wurtzite GaN (space group No. 186), pair made of In substituting for Ga and Mn substituting for Ga, charge -1, spin 5/2, about Cs symmetry, nucleus: Ga with 4 N at 1.89 to 1.96 Å, 3.24 Å from the atom with the most spin, mean of 2 alike
functional: HSE06
remark: the isotropic part lacks core polarization
principal value of A(⁶⁹Ga) closest to zero: 9.14 MHz
intermediate-magnitude principal value of the ⁶⁹Ga hyperfine tensor: 9.88 MHz
⁶⁹Ga principal hyperfine coupling constant (largest in magnitude): 11.3 MHz